Simulation summary

When monoclinic Y10PN in P2/m ((001) biaxial strain, ε_∥ = +3%, ε_⊥ = 0) is calculated with HISS, the calculated energy band gap is 0.00 eV.
We ran r²SCAN on rhombohedral ordered CdS0.4Te0.6 in R3m and found that its formation enthalpy is -0.62 eV atom⁻¹.
We ran GGA-PBEsol on monoclinic La4C4SO3 in Cm and found that its cell volume per atom is 18.4 Å³ per atom.
We ran rSCAN on orthorhombic Cs2KNaOI2 in Immm ((001) biaxial strain, ε_∥ = +2.4%, ε_⊥ = 0) and found that its calculated E_g^dir is 1.827 eV.
When triclinic GaPOS3 in P1 is calculated with mTASK (remark: doubtful), the directionally averaged hole effective mass (harmonic mean) is 1.616 mₑ.
When rhombohedral Lu2C3N6 in R-3c is calculated with HSE06, the calculated E_g^dir is 5.520 eV.
When monoclinic sodium yttrium silver selenide NaY2AgSe4 in P2/m (uniaxial strain ε = -2% along [010]) is calculated with SevenNet-l3i5 (machine-learned potential) (remark: without LO-TO splitting), the highest optical phonon frequency at Γ is 213 1/cm.
We ran GGA-PBEsol on gray antimony (Sb) and found that its density of states within about 0.2 eV of the Fermi energy is 0.069 states/eV per atom.
When hexagonal Ag-Hf-Zn compound AgHfZn4 in P6/mmm is calculated with LDA, the cell volume per atom is 15.0 Å³ per atom.
When CrCu3 in Pm-3m is calculated with GGA-PBEsol (remark: not the ground state), the lowest q = 0 optical phonon frequency ν_opt (minus sign if imaginary) is 172.2 1/cm.
We ran PET-MAD-S 1.6+D3(BJ) (machine-learned potential) on monoclinic Ba2CN2Br2 in C2/m and found that its lowest q = 0 optical phonon frequency ν_opt (minus sign if imaginary) is 59.90 1/cm.
When tetragonal Ti-Ga-Al compound TiGa2Al3 in P-4m2 is calculated with SevenNet-0 (machine-learned potential) (remark: doubtful: the cell is unstable against strain in DFT), the c44 is 2.59 GPa and the ν_VRH is 0.438.